Calculated properties

Task: estimate the DFT-r2SCAN result for the point defect P$_{Si}$ in β-Si$_3$N$_4$ (net charge -3, off-centre P in the optimised geometry, akin to an interstitial with an adjacent vacancy).
Answer: distance from P to N (the nearest N among the neighbors of P and of its starting site) 1.78 Å, stretching force constant between P and N (the nearest N among the neighbors of P and of its starting site) 10.9 eV/Å², distance from P to N (the 2nd nearest N among the neighbors of P and of its starting site) 1.79 Å, stretching force constant between P and N (the 2nd nearest N among the neighbors of P and of its starting site) 13.2 eV/Å², distance from P to Si (the nearest Si among the neighbors of P and of its starting site) 2.22 Å and stretching force constant between P and Si (the nearest Si among the neighbors of P and of its starting site) 8.5 eV/Å²

Task: estimate the DFT-HSE06 result for the point defect P$_{i}$ in GaN (uncharged, spin magnetic moment 1 μ$_B$) (remark: from a small supercell, whose images affect the defect strongly).
Answer: distance from P to N (the nearest N) 1.61 Å, stretching force constant between P and N (the nearest N) 34.9 eV/Å², distance from P to Ga (the nearest Ga) 2.15 Å, stretching force constant between P and Ga (the nearest Ga) 16.1 eV/Å², distance from P to Ga (the 2nd nearest Ga) 2.18 Å and stretching force constant between P and Ga (the 2nd nearest Ga) 14.7 eV/Å²